Computed values

Calculations on Sn substituting for Ge (4-fold site) in GeS [Amm2] (1 in 12) with MACE-MPA-0 (machine-learned potential) (remark: doubtful: it includes the strain energy of another functional's geometry) yield a ΔE_sub of -0.39 eV. Calculations on Ga at the Mg position (GaMg) (site 2 of 5) in Mg14InSn intermetallic [#123] (1 in every 28 substituted) with HSE06 yield a ΔE_sub of -0.30 eV. Calculations on Si substituting for N in rock-salt YN [Fm-3m] (1 in 27) with r²SCAN yield a ΔE_sub of 6.45 eV. Calculations on Au at the Si position (AuSi) in L12 Ni3Si (1 in every 8 substituted) with PBEsol yield a ΔE_sub of 3.10 eV.